DFT results

Within r2SCAN+rVV10, C17H17N3O4 [P1, #1] is found to have a number of electrons in occupied 2p states per C atom of 2.7, a C 2p-band center vs. VBM (occupied states) of -5.01 eV, a number of electrons in occupied 1s states per H atom of 0.6, a H 1s-band center vs. VBM (occupied states) of -6.28 eV, a number of electrons in occupied 2p states per O atom of 4.6 and an O 2p-band center vs. VBM (occupied states) of -3.73 eV.